Computed values

We ran ωB97M-V//ωB97X-D3(BJ) on gaseous SiF2BrI (name: bromodifluoroiodosilane) and found that its change in the cation's energy on relaxing from the neutral's geometry is -0.35 eV. When the gas-phase insertion reaction of SiH$_2$ with MoOCl$_3$ giving MoO(SiH$_2$Cl)Cl$_2$ is calculated with transition-state theory with Eckart tunneling on CCSD(T)//ωB97X-D3(BJ) (remark: the same calculation in ωB97M-V missed its lab check on rates; in ωB97M-V at 300 °C it's limited by collisions, so only an upper bound; overstated, as the saddle lies below the reactants; may be far slower at low pressure; its basis overbinds saddles with such heavy atoms, so the barrier is probably too low), the log10 of the rate constant in cm³ molecule⁻¹ s⁻¹ (100 °C, high-pressure limit) is -9.4, the log10 of the rate constant in cm³ molecule⁻¹ s⁻¹ (200 °C, high-pressure limit) is -9.3, the log10 of the rate constant in cm³ molecule⁻¹ s⁻¹ (300 °C, high-pressure limit) is -9.3 and the log10 of the rate constant in cm³ molecule⁻¹ s⁻¹ (400 °C, high-pressure limit) is -9.2. When one impact of a neutral 36 eV Ar atom on graphite(0001) (incident along the normal, aimed at a point 0.1 Å from the highest C atom, on a line that passes 0.10 Å from C at the top and 1.36 Å from C at the top, slab at 0 K, at the moment of the greatest force on the projectile) is calculated with PBEsol on r²SCAN geometries (remark: not checked against measurements; one trajectory, not a mean), the potential energy (relative to the slab at rest and the projectile far away) is 17.23 eV. We ran r²SCAN+rVV10 on trimethyl(pyrrolidino)silane adsorbed on Si0.5Ge0.5(100)-(2×1), with one H on each dimer atom (adsorbed without dissociation, 0.82/nm²) (remark: one random arrangement of the alloy) and found that its deformation energy of the surface is 0.01 eV, its deformation energy of the adsorbate is 0.01 eV, its interaction energy of the deformed adsorbate and surface is -0.53 eV and its nonlocal dispersion term of the adsorption energy is -0.41 eV. When substitutional Si at the Mo site 1.5 Å below the surface of Si-terminated Mo$_3$Si(110) (Si displaced from the lattice site after relaxation) is calculated with BEEF-vdW on rescaled rev-vdW-DF2 geometries (remark: the same calculation in rev-vdW-DF2 missed its lab check on pure metals), the substitution energy (Si taken from solid Si, Mo returned to solid Mo) is 0.49 eV and the segregation energy (from the like site 4.1 Å deep, negative if this site is favored) is -0.55 eV. When the elementary step CH$_3$NCH$_2$* + * → CH$_3$NCH* + H* on C54-TiSi$_2$(111) with Si termination is calculated with optB88-vdW//rev-vdW-DF2 (remark: the same calculation in rev-vdW-DF2 missed its lab check), the activation barrier from the adsorbed reactant is 0.92 eV and the energy of the transition state relative to the gas-phase reactant is -0.80 eV. We ran r²SCAN+rVV10 on W(110) with adsorbed TiI4 and no other surface species or termination layer (adsorbed as the whole molecule, 0.88 per square nanometre) (remark: partly dissociated, with a bond stretched by over 18%; at best metastable, as a reacted form is lower in r2SCAN+rVV10) and found that its net Bader charge on the adsorbate is -0.82 e and its work function change on adsorption is -1.03 eV. When Zr-site Sb (Sb$_{\mathrm{Zr}}$) in m-zirconium oxide (charge 0, spin 1/2, about C1 symmetry, nucleus: Sb with 6 O at 2.01 to 2.30 Å, part of the defect and with the most spin) is calculated with DD-PBE0 on HSE06 geometries (remark: this charge is never the stable one; the isotropic part lacks core polarization), the isotropic ¹²¹Sb hyperfine coupling a is 15810 MHz and the axial ¹²¹Sb hyperfine coupling b (A∥ = a + 2b) is 75.4 MHz. When Si substituting for Cu in amorphous Cu$_{50}$Ta$_{50}$ (avg. over sites) is calculated with RPBE on r²SCAN geometries (remark: the same calculation in r2SCAN missed its lab check; a learned potential made the glass; only 2 sites gave a value; sites were chosen for an easy hop of the host's atom), the activation energy of the vacancy hop relative to Cu's own (barrier difference less binding) is -0.05 eV. We ran GGA-PBEsol on the Σ5 (001) twist grain boundary in CsCl-type RuAl (remark: not checked against measurements; a lower structure may exist; the work of separation may be too high) and found that its work of separation is 4.08 J/m². We ran rev-vdW-DF2 on an ordered monolayer of the sulfonic acid C12H26O3S (R-SO3H → RSO3* + ½ H2, R = dodecyl) on (100) face of bare copper (molecular coverage 5.26 nm⁻², 2 per periodic cell) and found that its number of gauche bonds in the tails is 0 per cell, its mean number of bonds to the surface is 3 per molecule and its mean bond length from the molecule's O to the surface's Cu is 2.10 Å. When the reaction Al(Me-amd)* → Al* + Me-amd* on Al-terminated θ-CuAl2(001) precovered with 10.9 Al per nm² (1.46 nm² cell, Me-amd: N,N'-dimethylacetamidinate) is calculated with harmonic transition-state theory on optB88-vdW//rev-vdW-DF2 (remark: the same calculation in rev-vdW-DF2 missed its lab check on clean surfaces' barriers; an adsorbed state may be short-lived; the saddle has no imaginary mode on a rigid slab; the surface itself rearranges), the log10 of the backward rate constant in s⁻¹ (300 °C, per site at unit coverages) is 6.8. We ran B2GP-PLYP-D3(BJ)//ωB97X-D3(BJ) on e + AsHCl$_2$ → H + AsCl$_2$+ + 2e (dissociative ionization, gas phase) (remark: not checked against measurements) and found that its thermochemical threshold energy at 0 K is 11.27 eV. When an O atom (neighbours Ga at 1.88 Å (which has 5 O), Ga at 1.89 Å (4 O), Zn at 2.10 Å (4 O), Zn at 2.12 Å (6 O)) in amorphous oxide with a metal composition of In:Ga:Zn = 2:3:1 (quenched sample no. 1, free of defects) is calculated with r²SCAN ΔSCF (remark: not checked against measurements; a learned potential made the glass), the core-level O 1s binding-energy shift (relative to its element's mean in the defect-free film) is -0.09 eV. When Ti on W's site beside O on Se's site in free-standing monolayer 2H-WSe2 is calculated with rev-vdW-DF2, the most stable charge with Fermi level in mid gap is -1 e. When gaseous TaMe4⁻ (triplet, anion of: tetramethyltantalum) is calculated with r²SCAN-D4//ωB97X-D3(BJ) (remark: the singlet is spin-contaminated, so the true gap is probably about twice this), the electronic energy of the singlet relative to the triplet is 0.25 eV. We ran HSE06 on Pt migration by the interstitial mechanism in 3C-SiC (space group F-43m) (path: the lowest for long-range travel, charge 0) (remark: not checked against measurements) and found that its lowest principal value of the saddle's elastic dipole less the ground state's orientation average (positive if it expands the crystal) is -13.9 eV, its middle principal value of the saddle's elastic dipole less the ground state's orientation average (positive if it expands the crystal) is -5.6 eV and its highest principal value of the saddle's elastic dipole less the ground state's orientation average (positive if it expands the crystal) is 24.1 eV. We ran RPBE//PBE0-D3(BJ) on the gas-phase reaction Nb2I10 → 2 NbI5 (remark: not checked against measurements) and found that its dissociation enthalpy at 298 K is -32.3 kJ/mol. We ran a mean-field microkinetic model on RPBE//rev-vdW-DF2 (worse than guessing on published processes) on ABC-type thermal ALD of Rh on Rh(111) (A = [RhCl(CO)$_2$]2, B = HI, C = H$_2$) (doses: 10 Pa for 2 s then 100 Pa for 10 s then 100 Pa for 10 s, with 5 s purges) (remark: this model missed its lab check; the model has no sink for the precursor's carbon, so any that stays limits growth) and found that its lowest temperature of the ALD window (scanned from 50 to 400 °C) is 75 °C. When Ga-site Cr (Cr$_{\mathrm{Ga}}$) in IGZO (InGaZnO$_4$) (space group P2/m) (Ga and Zn ordered in rows, charge 0, spin 3/2, about Cs symmetry, nucleus: O with 1 Cr at 1.90 Å, 2 Zn at 1.98 Å and 1 Ga at 2.14 Å, 1.9 Å from the atom with the most spin) is calculated with r²SCAN on HSE06 geometries (remark: in a test radical the isotropic part was over 25% off the all-electron value), the isotropic ¹⁷O hyperfine coupling a is -0.01 MHz and the axial ¹⁷O hyperfine coupling b (A∥ = a + 2b) is 2.81 MHz. We ran transition-state theory on ωB97M-V//PBE0-D3(BJ) on the gas-phase reaction W(NtBu)2(OiPr)2 → W(NtBu)2H(OiPr) + Me2CO (remark: not checked against measurements) and found that its log10 of the high-pressure rate constant in s⁻¹ (200 °C) is -3.9, its log10 of the high-pressure rate constant in s⁻¹ (300 °C) is -0.8 and its log10 of the high-pressure rate constant in s⁻¹ (400 °C) is 1.4. We ran transition-state theory on HSE06-D3(BJ)//r²SCAN+rVV10 on the reaction O-H* + InMe3 → O-InMe2* + CH4 (first ligand exchange) on Si(100)-2×1 saturated with coadsorbed OH and H (one pair per dimer, all OH on one side of the row) (calculated in a cell of 1.18 square nanometers) (remark: r2SCAN+rVV10 missed its lab check on barriers) and found that its log10 of the rate constant of crossing the barrier in s⁻¹ (from the adsorbed state, 300 °C) is 8.9 and its log10 of the rate constant of crossing the barrier in s⁻¹ (from the adsorbed state, 400 °C) is 9.7. We ran r²SCAN ΔSCF on r²SCAN+rVV10 geometries on a C atom (bonded to 2 H, N and C; one of 4 alike) of intact adsorbed Hf(NEtMe)4 on clean α-Al$_2$O$_3$(0001) surface (coverage = 0.73/nm2) (remark: its lab check passed, but had no case like this) and found that its core-level C 1s binding energy (from the vacuum level of the adsorbate-free surface, calibrated to one measured line) is 290.52 eV. When Ti(C2H5)CpCl2 adsorbed on Al-terminated γ-TiAl(110) is calculated with rev-vdW-DF2 (remark: this method missed its lab check), the formation energy (against Ti(s), CH4(g), HCl(g) and H2(g)) is 2.55 eV.